1. adsorbed layer of N(CH3)2 on Si-terminated C54-TiSi2(111), 1.36 nm² of surface per periodic cell: rev-vdW-DF2 (remark: not checked against measurements; the surface itself rearranges) mean formation energy per adsorbate at 5.9 per nm², referenced to CH4(g), NH3(g) and H2(g) 1.56 eV
2. Cp adsorbates on NbSi2(10-12) with Si termination, 1.53 nm² of surface per periodic cell: r2SCAN+rVV10//rev-vdW-DF2 (remark: not checked against measurements) integral formation energy per adsorbate at 0.7 nm⁻², CH4(g)/H2(g) references 5.72 eV, integral formation energy per adsorbate at 1.3 nm⁻², CH4(g)/H2(g) references 5.79 eV, integral formation energy per adsorbate at 2.0 nm⁻², CH4(g)/H2(g) references 5.89 eV, integral formation energy per adsorbate at 2.6 nm⁻², CH4(g)/H2(g) references 6.03 eV, integral formation energy per adsorbate at 3.3 nm⁻², CH4(g)/H2(g) references 6.08 eV, integral formation energy per adsorbate at 3.9 nm⁻², CH4(g)/H2(g) references 6.21 eV